Calculated properties

Crystal & Case & Functional & Mean P–host bond length with P one atomic layer below the topmost layer [angstrom] & Mean length of the P atom's bonds to the host (in the third atomic layer (between the dimer rows)) [Å] & Mean length of the P atom's bonds to the host (in the third atomic layer (under a dimer row)) [Å] & Mean length of the P atom's bonds to the host (in the fourth atomic layer (between the dimer rows)) [Å] & Mean length of the P atom's bonds to the host (in the fourth atomic layer (under a dimer row)) [Å] & d_avg of the P–host bonds with P in atomic layer 6 [angstrom] \\
\hline
clean Si(001)-2×1 terminated by a monolayer of P & neutral P atom on Si's site, 2.36 nm² supercell & r2SCAN+rVV10 & 2.31 & 2.41 & 2.29 & 2.38 & 2.30 & 2.34 \\